Compound; Symmetry; Case; Functional; Excess relaxation volume of the pair over the two separated defects combined [Å^3]; max. displacement of a matrix atom [Å]; net Bader charge of aluminum [e]; Nearest Al–Ru separation [Å]; off-center displacement of Al [Å]; net Bader charge of phosphorus [e]
ruthenium; P63/mmc, hexagonal; Al_Ru–P_Ru defect pair, 96-site supercell, 3.81 Å apart, on lattice sites 3.79 Å apart, sharing 4 host neighbours; r2SCAN; 0.0; 0.04; 2.00; 2.65; 0.02; -0.35